DFT results

Calculations on monoclinic lanthanum indium copper telluride (LaInCu2Te4) in P2/m (cell parameters taken from YInCu2Te4) with HSE yield a calculated band gap of 0.50 eV.
With MN15-L, we obtain for monoclinic ScNaAs2O7 in C2 ((001) in-plane biaxial strain of +2%, no out-of-plane cell relaxation) a calculated band gap of 4.59 eV.
With HSE, we obtain for rhombohedral bismuth cesium selenide (BiCsSe2) in R-3m a calculated band gap of 1.58 eV.
Calculations on cubic lithium barium bismuth oxide (LiBa4Bi3O12) in Im-3m (uniaxial strain ∥ [111]: +2%, transverse dimensions constant) with GGA-PBEsol (remark: doubtful: two programs disagree under PBEsol) yield a calculated band gap of 0.29 eV.
With DFT-LDA, we obtain for Cd2Al3GaTe8 in C2 a calculated band gap of 1.44 eV.
Calculations on NaLiTa2O6 in R3 (R3 order with 23% unlike pairs) with r²SCAN yield a calculated band gap of 2.41 eV.
Calculations on Y3Sc3AsSe5 in Cm (on the lattice of Y3Sc3AsS5) with GGA-PBEsol yield a calculated band gap of 0.00 eV.
With r²SCAN, we obtain for triclinic silver gold oxide (AgAu3O4) in P-1 (P-1 chemical order, 43% hetero-pairs) a calculated band gap of 0.00 eV.